Computed values

Formula & Symmetry & System & Method & E_surf [J/m2] \\
\hline
monoclinic V2Au6AlC(0 0 1) surface & P2/m, #10 & - & DFT (r2SCAN) & 0.88 \\
cubic ScMo3(2 1 0) surface & Pm-3n, #223 & - & DFT (r2SCAN) & 2.25 \\
tetragonal LaNi2Si2(0 0 1) surface & I4/mmm, #139 & ISPIN = 1 & DFT (r2SCAN) & 1.47 \\
hexagonal RhB(10-10) surface & - & - & DFT-PBE & 2.36 \\
orthorhombic LuNiC2(1 0 0) surface & Amm2, #38 & ISPIN = 1 & r2SCAN+rVV10 & 2.23 \\
orthorhombic CsBe2BS4(2 1 1) surface & Ima2, #46 & - & r2SCAN+rVV10 & 0.43 \\
tetragonal LaCuC(0 0 1) surface & P42/mmc, #131 & alternate slab termination & DFT (r2SCAN) & 1.74 \\
hexagonal PdPtSi3(20-21) surface & P63mc, #186 & - & DFT (r2SCAN) & 1.18 \\
BaNiAs & P21/c & (10-1) surface, no spin & DFT (r2SCAN) & 0.80 \\
rhombohedral LiY2Rh3(11-23) surface & R-3m, #166 & - & DFT (r2SCAN) & 1.45 \\
PtIn2 & Fm-3m & (331) surface & r2SCAN+rVV10 & 1.19 \\
CsRh2TlPb5 & Cmmm & (001) surface, another cut & DFT-PBE & 0.27 \\
Ba2Pt2Cd & Immm & (011) surface & DFT-PBE & 0.40 \\
braggite (PdPt3S4) & - & (1 0 1) slab & r2SCAN+rVV10 & 1.41 \\
beta-V2N(10-11) surface & - & - & DFT (r2SCAN) & 2.95 \\
WC-type TaN(10-10) surface & - & - & r2SCAN+rVV10 & 3.43 \\